{"formula": "bare W(110)", "case": "Mo(CO)6 adsorbed on a full inhibitor layer of 1-hexyne (bound by BuCCH → C6H9* + ½ H2; 5.4 per nm²), 1.48 nm² cell", "xc": "r²SCAN+rVV10", "smallest separation between an O atom of the molecule and an H atom of an inhibitor [Å]": 2.48, "elevation of the precursor's Mo above the highest non-hydrogen atom of the undisturbed layer [Å]": 2.4, "net QTAIM (Bader) charge of the adsorbed species [e]": -0.03}
{"formula": "clean Mo(110) surface", "case": "Mo(CO)6 adsorbed on a full inhibitor layer of trimethoxy(propyl)silane (bound by Si(nPr)(OMe)3 → SiC5H13O2* + CH2O* + ½ H2; 2.0 per nm²), 1.54 nm² cell", "xc": "r²SCAN+rVV10", "smallest separation between an O atom of the molecule and an H atom of an inhibitor [Å]": 2.38, "elevation of the precursor's Mo above the highest non-hydrogen atom of the undisturbed layer [Å]": 1.8, "net QTAIM (Bader) charge of the adsorbed species [e]": -0.04}
{"formula": "clean Cu(111) surface", "case": "RuO4 adsorbed on a full inhibitor layer of butylamine (bound by BuNH2 → C4H10N* + ½ H2; 6.1 per nm²), 1.48 nm² cell", "xc": "r²SCAN+rVV10", "remark": "it binds more strongly between the inhibitors; the adsorbed precursor is ionized, so this holds only at about one per cell", "smallest separation between an O atom of the molecule and an H atom of an inhibitor [Å]": 2.43, "elevation of the precursor's Ru above the highest non-hydrogen atom of the undisturbed layer [Å]": 3.0, "net QTAIM (Bader) charge of the adsorbed species [e]": -0.44}
{"formula": "a-SiO2 (4.1 OH/nm²)", "case": "RuO4 adsorbed on a full inhibitor layer of 1,2,4-triazole (bound by triazole + OH* → C2H2N3* + H2O; 3.4 per nm²), less one molecule per cell,, 1.45 nm² cell", "xc": "r²SCAN+rVV10", "remark": "one patch of a glass that a learned potential made; the slab has a lower form", "smallest separation between an O atom of the molecule and an H atom of an inhibitor [Å]": 2.18, "elevation of the precursor's Ru above the highest non-hydrogen atom of the undisturbed layer [Å]": -1.6, "net QTAIM (Bader) charge of the adsorbed species [e]": -0.05}
{"formula": "TiN (100), bare", "case": "tricarbonyl(trimethylenemethane)ruthenium adsorbed on a full inhibitor layer of butanethiol (bound by BuSH → C4H9S* + ½ H2; 5.6 per nm²), less one molecule per cell,, 1.78 nm² cell", "xc": "r²SCAN+rVV10", "remark": "the reference layer relaxed to a lower form", "smallest separation between an O atom of the molecule and an H atom of an inhibitor [Å]": 2.49, "elevation of the precursor's Ru above the highest non-hydrogen atom of the undisturbed layer [Å]": 2.3, "net QTAIM (Bader) charge of the adsorbed species [e]": -0.01}
{"formula": "bare Co(0001)", "case": "tricarbonyl(trimethylenemethane)ruthenium adsorbed on a full inhibitor layer of butanethiol (bound by BuSH → C4H9S* + ½ H2; 6.1 per nm²), 1.47 nm² cell", "xc": "r²SCAN+rVV10", "smallest separation between an O atom of the molecule and an H atom of an inhibitor [Å]": 2.60, "elevation of the precursor's Ru above the highest non-hydrogen atom of the undisturbed layer [Å]": 3.9, "net QTAIM (Bader) charge of the adsorbed species [e]": -0.01}
{"formula": "bare Pt(111)", "case": "tricarbonyl(trimethylenemethane)ruthenium adsorbed on a full inhibitor layer of ethanol (bound by EtOH → C2H5O* + ½ H2; 4.2 per nm²), 1.67 nm² cell", "xc": "r²SCAN+rVV10", "remark": "the reference layer relaxed to a lower form", "smallest separation between an O atom of the molecule and an H atom of an inhibitor [Å]": 2.16, "elevation of the precursor's Ru above the highest non-hydrogen atom of the undisturbed layer [Å]": 3.2, "net QTAIM (Bader) charge of the adsorbed species [e]": -0.01}